Simulation summary

At the rev-vdW-DF2 level, NdS<sub>3</sub> (Cmcm, No. 63) shows a longest distance from Nd to its first shell of neighbours of 2.958 Å.